Calculated properties

[DFT (LDA)] Al5InN3As3 in P3m1: density of states within about 0.4 eV of the Fermi level = 0.196 states/eV per atom
[DFT-PBE] In2Ag9Au in Cmmm, shear strain of +2.25% between the [001] and [010] directions: density of states within about 0.4 eV of the Fermi level = 0.297 states/eV per atom, energy relative to the unstrained cell = 0.975 meV/atom, shear stress = 0.733 GPa
[DFT-PBEsol] GeS2 in Pa-3: density of states within about 0.4 eV of the Fermi level = 0.411 states/eV per atom
[DFT (r2SCAN)] ZrNb5CN5 in P3m1, +3% uniaxial strain along [11-20]: density of states within about 0.4 eV of the Fermi level = 0.265 states/eV per atom, energy relative to the unstrained cell = 13.37 meV/atom, uniaxial stress, positive in tension = 13.60 GPa
[revTPSS] alpha-AlTi3C2, (0001) biaxial strain, ε = -3% (remark: doubtful: the average over energy may be far from the value at the Fermi level itself, and can even change the other way): density of states within about 0.4 eV of the Fermi level = 0.342 states/eV per atom
[DFT-PBEsol] Nb2ZrHfO8 in Pmm2, (001) biaxial strain, ε = +2.25% (remark: doubtful: the average over energy may be far from the value at the Fermi level itself, and can even change the other way): density of states within about 0.4 eV of the Fermi level = 0.500 states/eV per atom
[DFT-PBEsol] PdCo2RuSi8 in P4/mmm, at 8 GPa: density of states within about 0.4 eV of the Fermi level = 0.308 states/eV per atom
[DFT (r2SCAN)] Pb8LaCa3 in P-4m2: density of states within about 0.4 eV of the Fermi level = 0.523 states/eV per atom
[GFN1-xTB (tight binding)] WReMoNbS8 in Pmm2, (010) in-plane biaxial strain of +2%, no out-of-plane cell relaxation (remark: doubtful: it relaxed to a cell whose proportions differ from the given one's by over 8%): density of states within about 0.4 eV of the Fermi level = 0.480 states/eV per atom, mean in-plane stress, positive in tension = 2.494 GPa
[DFT-PBE] half-Heusler LuPtBi in F-43m: density of states within about 0.4 eV of the Fermi level = 0.088 states/eV per atom
[DFT (r2SCAN)] TiZrSi4 in Pmmn, (010) biaxial strain, ε = +2%: density of states within about 0.4 eV of the Fermi level = 0.262 states/eV per atom, energy relative to the unstrained cell = 9.312 meV/atom, mean in-plane stress, positive in tension = 4.812 GPa
[r2SCAN+D3(BJ)] Cu2SSe in P3m1, at 20 GPa: density of states within about 0.4 eV of the Fermi level = 0.280 states/eV per atom
[MS2] NbTi5C3N3 in Cm, -1.6% strain applied along the [100] axis: density of states within about 0.4 eV of the Fermi level = 0.319 states/eV per atom
[revPBE] Nb3HfN4 in Cm: density of states within about 0.4 eV of the Fermi level = 0.318 states/eV per atom
[DFT-PBE] FeSrCO2 in P4/mmm, collinear AFM, moments changing sign from one (001) plane to the next: density of states within about 0.4 eV of the Fermi level = 0.509 states/eV per atom, largest spin moment on one atom = 1.647 μB, energy relative to the ferromagnetic start = 92.93 meV per Fe atom
[DFT-PBE] Cu3S2Se in P-6m2: density of states within about 0.4 eV of the Fermi level = 0.313 states/eV per atom
[DFT-PBE] PtFe2MnB2 in Cmm2: density of states within about 0.4 eV of the Fermi level = 0.742 states/eV per atom, spin polarisation near the Fermi level = -5.83 %, largest spin moment on one atom = 2.139 μB
[vdW-DF-C09] V3NbTa2N6 in P-6 (remark: doubtful: the average over energy may be far from the value at the Fermi level itself, and can even change the other way): density of states within about 0.4 eV of the Fermi level = 0.240 states/eV per atom
[DFT-PBEsol] NbHf3O8 in Cmmm (remark: doubtful): density of states within about 0.4 eV of the Fermi level = 0.336 states/eV per atom
[DFT-PBE] BaSb2 in Pa-3: density of states within about 0.4 eV of the Fermi level = 1.311 states/eV per atom, energy relative to the P21/m structure = 472.9 meV/atom
[DFT (LDA)] Sc8P3I3 in C2/m, -1.5% uniaxial strain along [001]: density of states within about 0.4 eV of the Fermi level = 0.829 states/eV per atom
[DFT-PBEsol] Co3FeS8 in R-3: density of states within about 0.4 eV of the Fermi level = 0.526 states/eV per atom, spin polarisation near the Fermi level = 34.87 %, largest spin moment on one atom = 0.652 μB
[DFT-PBE] W5V2N7 in Amm2: density of states within about 0.4 eV of the Fermi level = 0.501 states/eV per atom, shear modulus (Hill average) = 195.5 GPa, Young's modulus (Hill average) = 495.8 GPa
[DFT-PBEsol] YSc6N7 in R-3m, -1.5% biaxial strain in the (0001) plane, other dimensions held: density of states within about 0.4 eV of the Fermi level = 0.046 states/eV per atom, energy relative to the unstrained cell = 8.974 meV/atom, mean in-plane stress, positive in tension = -8.197 GPa
[DFT (r2SCAN)] Pt2LaB in P6222, (0001) biaxial strain, ε = +3%: density of states within about 0.4 eV of the Fermi level = 0.334 states/eV per atom
[LAK] NiCo2IrSi8 in C2/m: density of states within about 0.4 eV of the Fermi level = 0.248 states/eV per atom
[DFT (LDA)] ReTi2NbS8 in P3m1: density of states within about 0.4 eV of the Fermi level = 0.513 states/eV per atom
[WC] ZrHfN2 in C2/m, C2/m-ordered, unlike-pair fraction 50%: density of states within about 0.4 eV of the Fermi level = 0.319 states/eV per atom
[RPBE] Ag5SnPbO6 in P312, -2.25% uniaxial strain along [11-20], other dimensions held: density of states within about 0.4 eV of the Fermi level = 0.125 states/eV per atom
[DFT (r2SCAN)] Al4N3P in P3m1 (remark: doubtful): density of states within about 0.4 eV of the Fermi level = 0.342 states/eV per atom
[RPBE] W5Ge3 in P63/mcm: density of states within about 0.4 eV of the Fermi level = 0.687 states/eV per atom
[DFT (r2SCAN)] HfTi7Si8 in Pm, -1% uniaxial strain along [010]: density of states within about 0.4 eV of the Fermi level = 0.364 states/eV per atom, energy relative to the unstrained cell = 1.120 meV/atom, uniaxial stress, positive in tension = -2.195 GPa